## cubic GaP in F-43m, Ni interstitial at the P-core 90° Shockley partial dislocation, Burgers vector 1/6⟨112⟩, line along ⟨110⟩, glide plane (111), core structure: glide set, with the double-period reconstruction, one defect per 15.4 Å of line
r²SCAN results
remark: not checked against measurements
+1/0 charge-state transition energy in the bulk crystal, away from the dislocation, referenced to the bulk valence band edge: 0.22 eV

## hexagonal SiC in P63mc, C interstitial at the C-core 90° basal Shockley partial dislocation, 4H polytype, Burgers vector 1/3⟨1-100⟩, line along ⟨11-20⟩, glide plane (0001), core structure: glide set, with the single-period reconstruction, one defect per 12.3 Å of line
HSE06 on r2SCAN geometries results
remark: not checked against measurements
+1/0 charge-state transition energy in the bulk crystal, away from the dislocation, referenced to the bulk valence band edge: 1.52 eV
0/-1 charge-state transition energy in the bulk crystal, away from the dislocation, referenced to the bulk valence band edge: 2.58 eV
-1/-2 charge-state transition energy in the bulk crystal, away from the dislocation, referenced to the bulk valence band edge: 2.69 eV

## cubic GaAs in F-43m, As_Ga at the Ga core of the perfect 60° dislocation, Burgers vector 1/2⟨110⟩, line along ⟨110⟩, glide plane (111), core structure: glide set, with a 5/7 ring and a single period, one defect per 16.0 Å of line
r²SCAN results
remark: not checked against measurements
+2/+1 charge-state transition energy in the bulk crystal, away from the dislocation, referenced to the bulk valence band edge: 0.22 eV
+1/0 charge-state transition energy in the bulk crystal, away from the dislocation, referenced to the bulk valence band edge: 0.61 eV